* YRhGa3 in Pm-3m: r2SCAN (remark: metallic, and in good metals electrons carry most of the heat) bulk over shear modulus 1.95, longitudinal sound speed 5.03 km/s, transverse sound speed 2.77 km/s, mean sound speed 3.09 km/s, Debye temperature 355 K, minimum lattice thermal conductivity 0.88 W/(m K)
* Ni(NH3)2C2O4 in C2/c: r2SCAN+U+rVV10 bulk over shear modulus 3.78, longitudinal sound speed 4.33 km/s, transverse sound speed 1.91 km/s, mean sound speed 2.16 km/s, Debye temperature 300 K, minimum lattice thermal conductivity 0.99 W/(m K)
* Zr2Pt2Au in P4/mbm: r2SCAN (remark: metallic, and in good metals electrons carry most of the heat) bulk over shear modulus 3.12, longitudinal sound speed 4.25 km/s, transverse sound speed 2.01 km/s, mean sound speed 2.26 km/s, Debye temperature 253 K, minimum lattice thermal conductivity 0.65 W/(m K)
* BaSbF7 in P-1: r2SCAN bulk over shear modulus 1.86, longitudinal sound speed 3.29 km/s, transverse sound speed 1.84 km/s, mean sound speed 2.05 km/s, Debye temperature 248 K, minimum lattice thermal conductivity 0.64 W/(m K)
* MnAuZn6 in P4/mmm: r2SCAN (remark: metallic, and in good metals electrons carry most of the heat) bulk over shear modulus 3.18, longitudinal sound speed 4.03 km/s, transverse sound speed 1.89 km/s, mean sound speed 2.13 km/s, Debye temperature 261 K, minimum lattice thermal conductivity 0.74 W/(m K)
* 3R-tantalum carbosulfide: r2SCAN+rVV10 (remark: metallic, and in good metals electrons carry most of the heat) bulk over shear modulus 1.59, longitudinal sound speed 3.94 km/s, transverse sound speed 2.30 km/s, mean sound speed 2.55 km/s, Debye temperature 302 K, minimum lattice thermal conductivity 0.75 W/(m K)
* V6AuSi in Pm-3: r2SCAN (remark: metallic, and in good metals electrons carry most of the heat) bulk over shear modulus 2.00, longitudinal sound speed 6.48 km/s, transverse sound speed 3.55 km/s, mean sound speed 3.96 km/s, Debye temperature 494 K, minimum lattice thermal conductivity 1.3 W/(m K)
* BaAg2BS4 in I-42m: r2SCAN (remark: metallic, and in good metals electrons carry most of the heat) bulk over shear modulus 2.50, longitudinal sound speed 4.42 km/s, transverse sound speed 2.26 km/s, mean sound speed 2.53 km/s, Debye temperature 275 K, minimum lattice thermal conductivity 0.66 W/(m K)
* K2AgI3 in Pnma: r2SCAN+rVV10 bulk over shear modulus 2.25, longitudinal sound speed 2.49 km/s, transverse sound speed 1.31 km/s, mean sound speed 1.47 km/s, Debye temperature 130 K, minimum lattice thermal conductivity 0.25 W/(m K)
* Pd5Pt in Cmmm: r2SCAN (remark: metallic, and in good metals electrons carry most of the heat) bulk over shear modulus 3.35, longitudinal sound speed 4.52 km/s, transverse sound speed 2.09 km/s, mean sound speed 2.35 km/s, Debye temperature 284 K, minimum lattice thermal conductivity 0.79 W/(m K)
* AgIn5S8 in C2: r2SCAN+rVV10 bulk over shear modulus 2.28, longitudinal sound speed 3.54 km/s, transverse sound speed 1.86 km/s, mean sound speed 2.08 km/s, Debye temperature 211 K, minimum lattice thermal conductivity 0.47 W/(m K)
* MgRh2Te in P4/mmm: r2SCAN (remark: metallic, and in good metals electrons carry most of the heat) bulk over shear modulus 2.86, longitudinal sound speed 4.82 km/s, transverse sound speed 2.36 km/s, mean sound speed 2.65 km/s, Debye temperature 312 K, minimum lattice thermal conductivity 0.83 W/(m K)
* SrRh6Si4 in P-6m2: r2SCAN (remark: metallic, and in good metals electrons carry most of the heat) bulk over shear modulus 2.14, longitudinal sound speed 6.20 km/s, transverse sound speed 3.33 km/s, mean sound speed 3.71 km/s, Debye temperature 451 K, minimum lattice thermal conductivity 1.2 W/(m K)
* Zr3Zn3Ga in Imm2: r2SCAN (remark: metallic, and in good metals electrons carry most of the heat) bulk over shear modulus 1.64, longitudinal sound speed 5.41 km/s, transverse sound speed 3.14 km/s, mean sound speed 3.48 km/s, Debye temperature 395 K, minimum lattice thermal conductivity 0.94 W/(m K)
* Nb2MoFe in P4/mmm: r2SCAN (remark: metallic, and in good metals electrons carry most of the heat) bulk over shear modulus 2.99, longitudinal sound speed 5.55 km/s, transverse sound speed 2.67 km/s, mean sound speed 3.00 km/s, Debye temperature 356 K, minimum lattice thermal conductivity 0.96 W/(m K)
* Na7Al3O8 in P-1: r2SCAN bulk over shear modulus 1.72, longitudinal sound speed 6.69 km/s, transverse sound speed 3.83 km/s, mean sound speed 4.25 km/s, Debye temperature 543 K, minimum lattice thermal conductivity 1.5 W/(m K)